Calculated properties

Within PET-MAD-S 1.6 (machine-learned potential), Ga₄Al₂N₅Sb (Pm) (remark: without LO-TO splitting) is found to have a highest phonon wavenumber at q = 0 (without LO–TO splitting) of 750 cm⁻¹.
TaNbO₅ (Pm) was studied in GGA-PBE, where its average volume per atom equals 14 Å³ per atom.
Zr₂TiC (P6₃/mmc) (+1.6% equibiaxial strain in (0001)) was studied in GGA-PBEsol, where its average volume per atom equals 17 Å³ per atom.
Within rSCAN, Mg3ZnO4 (Imm2) (-2% uniaxial strain along [100]) is found to have a directionally averaged hole effective mass (harmonic mean) of 2.064 m_e.
Within HSE06@PBE, ordered AlP₀.₃₇₅As₀.₆₂₅ (Pm) is found to have a calculated min. direct gap of 2.034 eV.
GaBP2 (R3m) (-1.6% biaxial strain in the (0001) plane) was studied in PET-OMat-S (machine-learned potential), where its energy relative to the unstrained structure equals 5.692 meV/atom and its average in-plane normal stress (+ tensile, − compressive) equals -3.591 GPa.
BaSiCO (P3m1) was studied in SevenNet-l3i5 (machine-learned potential), where its lowest zone-center optical phonon frequency (negative if imaginary) equals -201.1 cm⁻¹.
Within GFN1-xTB (tight binding), InAlPAs (R3m) (-1.5% biaxial strain in the (0001) plane) is found to have an average volume per atom of 23 Å³ per atom.
In₅GaP₆ (P31m) was studied in GGA-PBEsol, where its directionally averaged hole effective mass (harmonic mean) equals 0.159 m_e.
Within MACE-MPA-0 (machine-learned potential), BaFe2PBi (I4mm) is found to have a bulk modulus of 63 GPa.
monoclinic MnSb₂S₄ (-0.75% equibiaxial strain in (001)) was studied in LDA, where its highest spin magnetic moment among all atomic sites equals 4.137 Bohr magnetons.
Ti₂W₃ (Fmmm) (biaxially strained by -2.25% in the (010) plane, cell otherwise fixed) was studied in SCAN, where its calculated E_gap equals 0.0 eV.
AgAuO (Cmme) (+2.4% uniaxial strain along [100], other dimensions held) was studied in GGA-PBEsol, where its avg. NN distance rNN equals 2.045 Å, its minimum first-shell coordination distance d_min of Au equals 2.003 Å and its d_max from Au to its first coordination shell equals 2.003 Å.
Sb2InP3 (P-6m2) was studied in GGA-PBE, where its electronic DOS in a window of about ±0.2 eV centered on the Fermi energy equals 0.371 states/eV per atom.
Al2B2As3P (P-6m2) was studied in HSE03, where its calculated E_gap equals 0.0 eV.
Within GGA-PBEsol, In₄Sb₃N (P4̄3m) is found to have an electronic DOS in a window of about ±0.2 eV centered on the Fermi energy of 0.397 states/eV per atom.